Computed values

amorphous InGaZnO4 (a-InGaZnO4), In atom (bonded to 5 O; to 4 O without the defect; 3.61 Å from the defect) at an O vacancy (charge 0; the missing O was bonded to 1 In, 1 Ga and 2 Zn; nearest metals Ga at 1.8 Å, In at 2.3 Å, Zn at 2.5 Å, Zn at 2.5 Å and Zn at 3.2 Å)
functional: r²SCAN
remark: such values missed their lab check, which had only other elements; a learned potential made the glass
quadrupole coupling C_Q of ¹¹⁵In: -270 MHz
field-gradient asymmetry η: 0.86